Calculations on an As dangling bond (backed by one As, one Ga and one In) with added Cl near the interface of Al2O3 on As-terminated In0.5Ga0.5As(001) (0.9 Å into the In0.5Ga0.5As from interface 1, the upper As-terminated (001) face of In0.5Ga0.5As against Al2O3) with r2SCAN (remark: one site in one model; one charge is only metastable; a lower structure may be missing; the passivant doesn't stay bonded at the defect; the defect moves or rebonds away from this site; a nearby site is lower; a lower state of another sort isn't counted; the same calculation in HSE06 missed its lab check) yield a (0/-1) charge transition level above the VBM of In0.5Ga0.5As of -0.52 eV.